| formula | case | theory | remark | log10 of the rate constant of crossing the barrier in s⁻¹ (from the adsorbed state, 25 °C) | log10 of the rate constant of crossing the barrier in s⁻¹ (from the adsorbed state, 250 °C) | log10 of the rate constant of crossing the barrier in s⁻¹ (from the adsorbed state, 600 °C) |
|---|---|---|---|---|---|---|
| SiO2(101) surface in the α-cristobalite phase with a silanol number of 4.9 OH/nm² (single silanols) | etch step (*O)3SiBr + HF(g) → (*O)3SiF + HBr(g) (HF replacing Br), 1.63 nm² slab model | transition-state theory on HSE06-D3(BJ)//r2SCAN+rVV10 with a ωB97M-V cluster correction | r2SCAN+rVV10 missed its lab check on barriers | -16.1 | -3.9 | 2.6 |